First-principles data

Within rev-vdW-DF2, a bilayer of MoSiGeN4 (N-Ge-N-Mo-N-Si-N from the bottom) on WSi2N4 in AbBcBbA BcCaCcB stacking (sites lettered from the bottom, anions in capitals, strained to a common lattice) (remark: not checked against measurements) is found to have a vertical distance between the nearest atomic planes of adjacent layers of 2.927 Å, a Δφ (electrostatic potential in vacuum, above minus below) of 695.5 mV, an ω_shear (rigid layers) of 16.3 cm⁻¹ and an interlayer breathing frequency ω_LB in the rigid-layer model of 28.0 cm⁻¹.